Calculated properties

CaPAsO6 (P312) by vdW-DF3-opt2 (remark: doubtful) => hole effective mass mh* harmonically averaged over directions 5.847 m₀
Sn₃S₅Se (R3) by rMS-RPBEl => hole effective mass mh* harmonically averaged over directions 1.107 m₀